amorphous InGaZnO4 (cooled at 3 K/ps), Ga atom (bonded to 4 O; 3.78 Å from the defect) at an O vacancy holding two H (charge 0; as two H on metals; the missing O was bonded to 2 In and 1 Ga; nearest metals Ga at 1.9 Å, In at 2.0 Å, In at 2.5 Å, Zn at 3.1 Å and Ga at 3.4 Å)
functional: r2SCAN meta-GGA
remark: not checked against measurements; a learned potential made the glass; with the core hole its sign may differ
ΔE_B(Ga 1s, initial state) with respect to the pristine-film Ga average: -0.26 eV
defect-induced initial-state shift in the Ga 1s binding energy of the same atom: -0.02 eV